{"formula": "Ba2WS5", "sg": "#107", "case": "free carriers (electrons)", "xc": "HSE06 with spin–orbit coupling", "(PF/τ)_max (300 K) [×10¹⁰ W/(m K² s)]": 4.8, "(PF/τ)_max (600 K) [×10¹⁰ W/(m K² s)]": 13, "(PF/τ)_max (900 K) [×10¹⁰ W/(m K² s)]": 21}
{"formula": "CaAl12Si4O27", "sg": "#147", "case": "valence-band holes", "xc": "r²SCAN with spin–orbit coupling", "remark": "The holes are so heavy that they may hop rather than move in bands, which the calculation assumes", "(PF/τ)_max (300 K) [×10¹⁰ W/(m K² s)]": 9.9, "(PF/τ)_max (600 K) [×10¹⁰ W/(m K² s)]": 12, "(PF/τ)_max (900 K) [×10¹⁰ W/(m K² s)]": 13}
{"formula": "Cu2C3N3H3I2", "sg": "#36", "case": "free carriers (electrons)", "xc": "HSE06 with spin–orbit coupling", "(PF/τ)_max (300 K) [×10¹⁰ W/(m K² s)]": 6.7, "(PF/τ)_max (600 K) [×10¹⁰ W/(m K² s)]": 11, "(PF/τ)_max (900 K) [×10¹⁰ W/(m K² s)]": 11}
{"formula": "Al2GeSe", "sg": "I-42d", "case": "holes", "xc": "HSE06 with spin–orbit coupling", "(PF/τ)_max (300 K) [×10¹⁰ W/(m K² s)]": 30, "(PF/τ)_max (600 K) [×10¹⁰ W/(m K² s)]": 61, "(PF/τ)_max (900 K) [×10¹⁰ W/(m K² s)]": 83}
{"formula": "PbO2", "sg": "#62", "case": "free carriers (electrons)", "xc": "HSE06 with spin–orbit coupling", "(PF/τ)_max (300 K) [×10¹⁰ W/(m K² s)]": 1.3, "(PF/τ)_max (600 K) [×10¹⁰ W/(m K² s)]": 4.0, "(PF/τ)_max (900 K) [×10¹⁰ W/(m K² s)]": 7.2}
{"formula": "ScSiSe3", "sg": "#148", "case": "valence-band holes", "xc": "HSE06 with spin–orbit coupling", "(PF/τ)_max (300 K) [×10¹⁰ W/(m K² s)]": 22, "(PF/τ)_max (600 K) [×10¹⁰ W/(m K² s)]": 31, "(PF/τ)_max (900 K) [×10¹⁰ W/(m K² s)]": 32}
{"formula": "Mg6Bi2PN", "sg": "#225", "case": "free carriers (electrons)", "xc": "r²SCAN with spin–orbit coupling", "remark": "The undoped crystal's own electrons and holes change the coefficient by 10 μV/K or more up to 10¹⁸ per cm³ at 900 K, and the second set's often at heavier doping and lower temperature too. Those values hang on the gap, and on giving electrons and holes the same relaxation time. r2SCAN usually makes a gap too narrow. HSE06 gives these bands a gap of 0.61 eV", "(PF/τ)_max (300 K) [×10¹⁰ W/(m K² s)]": 8.0, "(PF/τ)_max (600 K) [×10¹⁰ W/(m K² s)]": 28, "(PF/τ)_max (900 K) [×10¹⁰ W/(m K² s)]": 55}
{"formula": "B8O", "sg": "#8", "case": "valence-band holes", "xc": "HSE06 with spin–orbit coupling", "largest ratio of power factor to scattering time at 300 K with a thermopower of at least 100 μV/K in magnitude [×10¹⁰ W/(m K² s)]": 3.4}